Calculated properties

1. RuIn3 [P42/mnm], (100) surface, ending in 2 In over RuIn2 and, on the other side, ending in RuIn2 over RuIn2: r²SCAN mean surface energy γ 1.31 J m⁻², mean tensile surface stress averaged over in-plane directions 1.1 N/m